Formula  Symmetry  Theory  g(E_F) [per eV per atom]
Y2PdSn6  Cmmm  r2SCAN  0.31